Simulation summary

BaMg8Zn4(101) surface (I4/mmm, No. 139) / DFT (r2SCAN) (remark: on the first side of (101), C next to Ba and Mg, H to Ba, Mg and Zn) / dissociative adsorption barrier of gas-phase CH4 (r2SCAN): 1.38 eV / r2SCAN E_act for CH4_ads dissociation: 1.54 eV / DFT-r2SCAN transition-state energy for bond cleavage in CH4: 1.38 eV / final-state energy for CH4 dissociation onto adjacent sites (r2SCAN): 0.08 eV
Cd2Ge2AsP3 (C2), (30-1) surface / DFT (r2SCAN) (remark: on (30−1), C nearest to Ge, H to P) / dissociative adsorption barrier of gas-phase CH4 (r2SCAN): 1.316 eV / r2SCAN E_act for CH4_ads dissociation: 1.43 eV / DFT-r2SCAN transition-state energy for bond cleavage in CH4: 1.32 eV
MnCo2Al4(0001) surface (R-3m, No. 166) / DFT (r2SCAN) (remark: on (0001), C next to Al, H to Al and Co) / dissociative adsorption barrier of gas-phase CH4 (r2SCAN): 0.882 eV / DFT-r2SCAN transition-state energy for bond cleavage in CH4: 0.88 eV
Mn2FeAl3(103) surface (P4/mmm, No. 123) / DFT (r2SCAN) (remark: on (103), next to Mn) / dissociative adsorption barrier of gas-phase CH4 (r2SCAN): 1.111 eV / DFT-r2SCAN transition-state energy for bond cleavage in CH4: 1.11 eV